Simulation summary

ordered Si0.5Ge0.5 [#115], +3% uniaxial strain along [100]; DFT-r2SCAN; lattice constant c: 10.96 Å; density: 3.849 g/cm³; mean distance to the nearest neighbour: 2.402 Å; shortest distance from Ge to its first shell of neighbours: 2.403 Å; longest distance from Ge to its first shell of neighbours: 2.462 Å; mean transverse strain: -0.557 %
ordered CdS0.75Se0.25 [#139], +1% uniaxial strain along [100]; DFT-r2SCAN; lattice constant c: 10.98 Å; density: 6.161 g/cm³; mean distance to the nearest neighbour: 2.720 Å; shortest distance from Cd to its first shell of neighbours: 2.675 Å; longest distance from Cd to its first shell of neighbours: 2.818 Å; mean transverse strain: -0.273 %